First-principles data

formula; symmetry; functional; incompressibility [GPa]
Ba₂SrNb₃O₉; P3̄m1, No. 164; SevenNet-l3i5 (machine-learned potential); 168